DFT results

Task: estimate the r²SCAN result for C_i in a supercell of a-HfO₂ between TiN(001) electrode slabs with an added 5.2 O per nm² (interface 1, outermost electrode plane, sheet density 8.6×10¹³ cm⁻²) (remark: one site in one model; includes another atom's leaving its site; includes a wider rearrangement of the stack; only its sign was checked against measurements).
Answer: change in the barrier to electrons at the gate electrode (positive when the effective work function goes up) -0.06 eV